Simulation summary

With AMSET without the carriers' screening of phonons (r2SCAN's bands fitted to HSE06's, with spin-orbit coupling), we obtain for As$_{2}$Ga$_{4}$GeTe in I$\bar{4}$2m, no. 121 an AMSET-calculated hole mobility μ$_{h}$ at 600 K of 147 cm²/Vs, a peak thermoelectric power factor (PF) for holes calculated with AMSET at 600 K of 33.5 μW/(cm K²), a Seebeck coefficient calculated with AMSET at 600 K and a hole concentration of 10¹⁹ cm⁻³ of 333 uV/K, a maximum p-type thermoelectric figure of merit at 600 K (assumed κ$_{L}$) of 1.01, a μ$_{h}$ (AMSET, 600 K, second-best axis) of 155 cm²/Vs and a polar optical phonon scattering rate of holes in the pure crystal at 600 K of 25.7 per ps.

Calculations on As$_{3}$Ga$_{5}$Te$_{3}$ in Cm, no. 8 with r2SCAN+rVV10 yield a ΔE$_{f}$ of -0.39 eV/atom.